First-principles data

At the r2SCAN meta-GGA level, a (110)-oriented tetragonal SrSnO<sub>3</sub> surface shows a surface energy of 1.31 J/m². At the r2SCAN meta-GGA level, HfTi2ZnGa6Al2 in P4/mmm shows a shear modulus of 57 GPa and a Young's modulus of 145 GPa.